Hf3ZrO8 (Pmm2, orthorhombic) was studied in DFT (PBE) (remark: doubtful), where its hole effective mass (harmonic mean over directions) equals 1.262 m_e.